DFT results

Task: estimate the DFT (r2SCAN) result for a Zn atom (bonded to 4 O; 3.02 Å from the defect) at an O vacancy (charge +2; the missing O was bonded to 2 Ga and 1 Zn; nearest metals Ga at 2.2 Å, Zn at 2.3 Å, Ga at 2.6 Å, Zn at 3.0 Å and Ga at 3.3 Å) in low-density a-InGaZnO₄ model with ρ = 5.24 g·cm⁻³ (remark: not checked against measurements; a learned potential made the glass; the structure isn't a minimum in HSE06; includes a lasting rearrangement of the glass; without the cell's charged background, about 0.2 eV higher per unit of positive charge; with the core hole its sign may differ).
Answer: initial-state Zn 1s binding energy relative to the average for zinc in the defect-free film -0.23 eV and Zn 1s BE shift (initial state only, same atom, defective minus pristine) -0.02 eV